Calculated properties

F/Si(100)-(2×1) (two F per dimer, one on each atom), recoil ejection of SiF from the surface, kick 25° from the outward normal at a random open azimuth to the group SiF as a whole, which has 3 Si-Si bonds to the surface and whose Si lies 1.51 Å below the highest atom, 1.18 nm² cell at 0 K, one trajectory after a recoil of 8.762 eV; r2SCAN molecular dynamics; greatest force pulling the SiF back: 4.23 eV/Å; rise of the SiF at the greatest force: 1.00 Å; angle of its flight from the normal (as the SiF comes clear): 53 degrees; kinetic energy of its lateral motion (as the SiF comes clear): 0.66 eV; kinetic energy of its rotation and vibration (as the SiF comes clear): 0.28 eV; kinetic energy of the slab (as the SiF comes clear): 1.02 eV